Computed values

Calculations on InGa5Te3Se3 in Cm (pressure: 1.5 GPa) with r2SCAN+D3(BJ) yield a lattice parameter along the a axis of 16.56 Å, a b-axis lattice constant of 3.937 Å, a c of 10.09 Å, a volumetric mass density of 5.579 g/cm^3, a nearest-neighbor distance averaged over all atoms of 2.498 Å and a shortest bond length from Te to its first coordination sphere of 2.621 Å.